First-principles data

According to r2SCAN meta-GGA, a Ga atom (with a share of the trapped electrons; neighbours O at 1.87, 1.87 and 1.98 Å; nearest metal Ga at 2.60 Å; 1.51 Å from the defect) at an O vacancy (charge 0; the missing O was bonded to 2 Ga and 1 Zn; nearest metals Ga at 1.5 Å, Ga at 1.7 Å, Zn at 2.2 Å, Ga at 3.2 Å and Ga at 3.3 Å) in amorphous Ga-Zn oxide (Ga:Zn = 2:1) (remark: such values missed their lab check; a learned potential made the glass) has a gallium-71 quadrupolar coupling C_Q of 18.2 MHz and an asymmetry parameter of the nuclear quadrupole interaction of 0.74.

At the dielectric-dependent range-separated hybrid r2SCAN level, isolated Cl adatom on an unsupported 1T-ZrS2 monolayer (remark: one charge is never the lowest in HSE06 (negative U); such values missed their lab check) shows a (+/0) level relative to the valence band maximum of 1.66 eV, a (+/0) level's depth below the conduction band minimum of 1.20 eV, a (+1/0) transition level referenced to vacuum of -5.85 eV, a (0/−) level relative to the valence band maximum of 0.89 eV, a (0/−) level's depth below the conduction band minimum of 1.97 eV and a (0/-1) transition level referenced to vacuum of -6.62 eV.

According to r2SCAN+rVV10//rev-vdW-DF2, monoclinic MoP4 [#15] (remark: not checked against measurements) has a formation free energy at 200 °C with harmonic phonons, referenced to solid Mo and black phosphorus of -0.380 eV atom⁻¹, a formation free energy at 300 °C with harmonic phonons, referenced to solid Mo and black phosphorus of -0.374 eV atom⁻¹ and a formation free energy at 400 °C with harmonic phonons, referenced to solid Mo and black phosphorus of -0.368 eV atom⁻¹.

At the r2SCAN ΔSCF on r2SCAN+rVV10 geometries level, a Ti atom (in Cl2HOTi; bonded to O and 2 Cl, and to 2 O of the surface) of the adsorbed product of the step O-TiCl3* + H2O → O-TiCl2(OH)* + HCl (earlier: TiCl4 binds at O-H and loses Cl as HCl) on hydroxylated anatase TiO2(001), with 4.7 terminal OH per nm² (coverage 0.78 per nm²) (remark: its lab check passed, but had no case like this; the real surface's full reconstruction is left out; its calibration, in a metal, may not carry over; the product may have lower forms; less sure, as electrons probably drifted into a level that the hole pulls down; less sure for a transition metal in a compound) shows a Ti 2p3/2 BE (vs. E_vac of the adsorbate-free surface, one-point calibration to experiment) of 463.49 eV.

At the r2SCAN meta-GGA level, aluminum on the molybdenum site in hexagonal MoP [#187] (element-rich limits at μi = μi(pure element) or where a vacancy formation energy reaches zero, other compounds neglected) (remark: not checked against measurements) shows a defect formation energy of dissolved Al, Mo-rich chemical potentials, bulk Al reference of 2.33 eV and a defect formation energy of dissolved Al, P-rich chemical potentials, bulk Al reference of 0.92 eV.

According to PBEsol on HSE06 geometries, carbon on the oxygen site neighboring fluorine on the oxygen site in monoclinic HfO2 (charge +2, spin 1/2, on the O site with 3 Hf at a mean 2.08 Å and the O site with 3 Hf at a mean 2.08 Å, about C1 symmetry, nucleus: Hf with 5 O at 2.09 to 2.16 Å, 1 C at 2.20 Å and 1 F at 2.25 Å, 2.2 Å from the atom with the most spin) has a site spin magnetisation (Voronoi-cell integration) of 0.035 electrons.

At the B3LYP-D4/C-PCM level, the splitting of the Ge–Ge bond of the SiGe model cluster GeH(SiH3)2-GeH3 in water with HF2⁻ as the etching species (1 M etchant, +3 explicit H2O, direct reaction, no adduct formed) (remark: this method missed its lab check; ωB97M-V's barriers for Ge and SiGe are far above those from measured etch rates) shows a G(top) − G(bottom) at 25 °C for the two points that set the ωB97M-V barrier of 176.1 kJ mol⁻¹.

At the harmonic transition-state theory on rev-vdW-DF2 level, splitting of chemisorbed SiBr2CH3 into adsorbed SiBrCH3 and a bromine adatom on Si-terminated MoSi2(112) with the tetragonal structure (remark: this method missed its lab check on barriers) shows a log₁₀ of the forward rate constant kf (s⁻¹) at 200 °C of 7.4, a log₁₀ of the forward rate constant kf (s⁻¹) at 300 °C of 8.3, a log₁₀ of the forward rate constant kf (s⁻¹) at 400 °C of 8.9 and a base-10 logarithm of the per-site reverse rate constant in s⁻¹ at 300 °C and unit coverages of 5.0.

At the DFT-LDA level, wurtzite Ga0.75Sc0.25N with 16.7% Lu on the cation sublattice (0 GPa, Ga28Sc12Lu8N48 quasirandom supercell, single configuration, one polar domain) (remark: the same calculation in r2SCAN+rVV10 missed its lab check) shows a d33 of 28.7 pm/V, a d31 of -10.6 pm/V, a d15 of -3.5 pm/V and an effective thin-film piezoelectric constant d33,f, clamped in plane, along c of 13.47 pm/V.

At the PBE0-D3(BJ) level, gaseous cyclo[CH2CH2CH2CH2CHCH] shows a molecular dipole moment of 0.37 D, an ε_HOMO of -6.85 eV, a calculated HOMO–LUMO separation of 6.69 eV, an E_ZPE of 384.8 kJ mol⁻¹ and a standard entropy S° at 298 K of 309 J/(mol K).

At the ωB97M-V//ωB97X-D3(BJ) level, the gas-phase dissociation SnMe2⁺ → SnMe⁺ + CH3 (remark: not checked against measurements) shows a dissociation energy at 0 K of 1.43 eV.

At the r2SCAN meta-GGA level, an O atom (bonded to 1 In, 1 Ga and 2 Zn; 3.82 Å from the defect) at an O vacancy holding one H (charge +1; as H on metal; the missing O was bonded to 3 Ga; nearest metals Ga at 1.8 Å, Ga at 2.3 Å, Ga at 2.8 Å, Ga at 3.0 Å and Ga at 3.1 Å) in amorphous In-Ga-Zn oxide (In:Ga:Zn = 1:4:1) (remark: not checked against measurements; a learned potential made the glass; without the cell's charged background, about 0.2 eV higher per unit of positive charge; with the core hole its sign may differ) shows an O 1s binding energy shift without final-state effects, relative to the O average in the defect-free film of 0.67 eV and an initial-state O 1s core-level shift (CLS) from the same atom's binding energy in the pristine structure of 0.05 eV.

At the r2SCAN meta-GGA level, a single interstitial Al atom in a-Y2O3 (charge q = +3, average of all cells) (remark: a learned potential made the glass) shows a Bader charge on the aluminum (Al) atom before migration of 2.56 e, a M_tot at the migration IS of 0 μ_B, a shortest interatomic distance to Al in the initial state of migration of 1.79 Å and a deformation energy of the glass, initial site of the hop of 5.73 eV.

At the DFT-LDA level, wurtzite AlN with 16.7% Sc on the cation sublattice (single-domain (0001) epitaxial film, -2% biaxial strain, alloy modeled by one Al40Sc8N48 SQS) (remark: not checked against measurements) shows an elastic tensor component C11 of 370 GPa, an elastic tensor component C12 of 172 GPa, an elastic tensor component C13 of 136 GPa, an elastic tensor component C33 of 329 GPa and an elastic tensor component C44 of 93 GPa.

At the r2SCAN-D4/SMD//B3LYP-D4 with 12 explicit outer waters level, [Ru(H2O)6]^2+ + C6H5N3 <=> [Ru(C6H5N3)(H2O)5]^2+ + H2O (aqueous) (ligand, in any protonation state: benzotriazole) (remark: the same calculation in ωB97M-V/SMD missed its lab check; the method's mean absolute error on like measurements is 1.9 log units; a structure keeps a stray imaginary mode) shows a common logarithm of the equilibrium binding constant at 25 °C of 12.7.

According to LAK on r2SCAN geometries, an O atom (bonded to 1 In, 1 Ga and 2 Zn; 3.45 Å from the defect) at interstitial H (charge -1; as H on metal; nearest metals Ga at 1.5 Å, Ga at 2.3 Å, Zn at 2.5 Å, Zn at 3.0 Å and Ga at 3.1 Å) in amorphous In-Ga-Zn oxide (In:Ga:Zn = 1:1:4) (remark: such values missed their lab check; a learned potential made the glass; usually not the lowest form at this charge) has a ¹⁷O quadrupolar coupling constant C_Q of 2.42 MHz.